First-principles data

Q: What does RPBE on r2SCAN geometries give for interstitial W (W_i) in AlTi2N in P63/mmc, hexagonal (remark: not checked against measurements; a lower, disordered structure isn't counted)?
A: The impurity formation energy of W with μ_W = E_bulk(W) is 3.67 eV.